Formula  System  Functional  Remark  O K-edge absorption cross section at the 1st of 2 peaks [Mb]  O K-edge absorption cross section at the 2nd of 2 peaks [Mb]
underdense amorphous InGaZnO₄ of density 4.75 g/cm³  O atom (neighbours Zn at 1.96 Å (which has 4 O), In at 2.11 Å (5 O), In at 2.13 Å (5 O), Zn at 2.32 Å (4 O)), melt-quench model no. 3, without defects, 1 eV smearing, energy calibration from the experimental ZnO peak position  r2SCAN with half a core hole  not checked against measurements; a learned potential made the glass  1.20  0.79